{"formula": "Ti(AsO₄)F", "sg": "C2/c", "xc": "r2SCAN", "mean atoms-in-molecules (AIM) basin volume for Ti [Å^3]": 6.8, "mean atoms-in-molecules (AIM) basin volume for As [Å^3]": 7.5, "mean atoms-in-molecules (AIM) basin volume for O [Å^3]": 15.4, "mean atoms-in-molecules (AIM) basin volume for F [Å^3]": 13.8}
{"formula": "CaCu₅P₂", "sg": "Immm", "xc": "r2SCAN", "mean atoms-in-molecules (AIM) basin volume for Ca [Å^3]": 12.9, "mean atoms-in-molecules (AIM) basin volume for Cu [Å^3]": 13.1, "mean atoms-in-molecules (AIM) basin volume for P [Å^3]": 17.8}